We ran rev-vdW-DF2 on AlMe2(OiPr) adsorbed on bare Cu(100) (coverage 0.99 per nm², intact) and found that its shortest interfacial Al-Cu bond, adsorbate Al to substrate Cu is 2.63 angstrom.
When Al(N(CH3)2)3I adsorbed on Al/Cu-terminated θ-CuAl2(101) is calculated with rev-vdW-DF2, the nearest-neighbour Al_ads–Cu_surf distance is 2.60 angstrom, the shortest aluminum-aluminum bond from adsorbate to surface is 2.99 angstrom, the nearest-neighbour N_ads–Al_surf distance is 1.97 angstrom, the longest Al-N bond length in the adsorbate is 2.13 angstrom, the longest C-N bond length in the adsorbate is 1.50 angstrom and the internal Al-I bond length of the adsorbate is 2.69 angstrom.